First-principles data

Sr2CaAu(010) slab in Pnma, 10.3 Å thick film / PBEsol / work function 2.55 eV
Cs2SrZn2S4 in C2/m / r2SCAN / volume 28.2 Å³ per atom
TaNbRu5Co in P4/mmm, neutral Nb-on-Ta antisite defect, relative to the pure elements, supercell of 32 atoms / mBEEF (remark: doubtful: it includes the strain energy of another functional's geometry) / defect formation energy 0.21 eV
WMo3S2Se6 in Pm / optB86b-vdW / calculated widest gap near the Fermi level 0.881 eV / calculated gap between filled and empty levels 0.881 eV
Mg4Pt2Ag5Pd in Cm / HISS (remark: doubtful: it includes the strain energy of another functional's geometry) / energy of mixing from Mg2PtPd3 and Mg2PtAg3 in the Cmmm structure -7.516 meV/atom
Ti3Nb2 in I4/mmm, neutral missing Nb atom, cell size N_atoms = 25 / HSE06 / density of states within about 0.4 eV of the Fermi level 0.887 states/eV per atom
InAl3P2SbAs in Cm / r2SCAN / hole mass (harmonic mean over directions) 0.256 m_e / shear modulus (Hill average) 40.02 GPa / Young's modulus (Hill average) 101.1 GPa / energy of mixing from InAl3P2As2 and InAl3P2Sb2 in the Cm structure 0.249 meV/atom / Poisson's ratio (Hill average) 0.263 / Vickers hardness (empirical estimate) 6.044 GPa
Ta5W4Pd in P4/mmm / SG4 / density of states within about 0.2 eV of the Fermi level 0.793 states/eV per atom
Sr2MgPd3Ge4 in P-4m2, neutral Ge vacancy (site 1 of 3), 30-atom cell, from the pure elements / MACE-MPA-0 (machine-learned potential) / defect formation energy 1.08 eV
magnesium boronitride in P4/mmm, Pb atom occupying a B lattice site, substituted fraction x = 1/8 / SOGGA / calculated widest gap near the Fermi level 0.806 eV / calculated gap between filled and empty levels 0.000 eV
aluminium tetraoxycarbide in Cmc2_1, Nb atom occupying an Al lattice site (site 3 of 3), 12.5% Nb doping / rev-vdW-DF2 / net spin moment of the cell 2 μB
La2Pd2Cu in Immm, neutral missing La atom, cell size N_atoms = 40 / r2SCAN+SOC / density of states within about 0.4 eV of the Fermi level 0.697 states/eV per atom
Mg6IrPd2 in P-3m1 / PBEsol / density of states within about 0.2 eV of the Fermi level 0.361 states/eV per atom / shear modulus (Hill average) 27.11 GPa / Young's modulus (Hill average) 72.62 GPa / elastic constant C11 146.4 GPa / elastic constant C12 60.96 GPa / elastic constant C13 34.12 GPa
ZrSnSe4 in Cmc2_1, two-dimensional crystal, thickness of 2 layers / HSE06+D3(BJ) / ionization potential 5.24 eV
AgZnGaSe3(010) slab in Cm, 4.0 Å thick film / PBEsol / electron affinity 3.68 eV
Ta2NbW5 in P2/m / HSE06 / density of states within about 0.4 eV of the Fermi level 0.507 states/eV per atom
CdHg2S3 in Cc / HSE06 / lattice constant a 7.238 Å / lattice constant b 12.54 Å / lattice constant c 7.243 Å / density 6.540 g/cm³ / mean distance to the nearest neighbour 2.554 Å / β of the conventional cell 109.5 °
YCu2Si2, (100) surface slab, thickness ~8 Å, Ni replacing the outermost Cu atoms / PBEsol / mean distance to the nearest neighbour 2.407 Å / height between the outermost atoms 6.179 Å / distance from a replaced site to the nearest atom of the rest of the film 2.241 Å
GeSi2(001) slab in Pmna, H-terminated 11.0 Å slab / LAK / ionization potential 4.87 eV
Cd2SeTe in P3m1, I atom occupying a Te lattice site, substituted fraction x = 1/9 / r2SCAN / calculated widest gap near the Fermi level 0.730 eV / calculated gap between filled and empty levels 0.000 eV
SrNi2In2 in C2/m / PBEsol / lowest optical phonon at the zone centre (negative if imaginary) 97.02 cm⁻¹
SiGe2N4(010) slab in P2_1/m, 4.5 Å thick film / PBEsol / calculated smallest direct gap 0.569 eV
Ba2AuSb in P4/mmm, neutral Sb interstitial, relative to the pure elements, supercell of 32 atoms / PET-OMat-S (machine-learned potential) (remark: doubtful) / defect formation energy 0.32 eV
TiMnFeCo in F-43m / SevenNet-0 (machine-learned potential) (remark: without LO-TO splitting) / top optical phonon 198 cm⁻¹